First-principles data

crystal & system & method & remark & 0 K thermochemical threshold energy [eV] \\
\hline
gas-phase ion-pair formation e⁻ + GaMe3(py) → GaMe2(py)⁺ + CH3⁻ + e⁻ & py: pyridine & r2SCAN-D4//ωB97X-D3(BJ) & not checked against measurements & 7.78 \\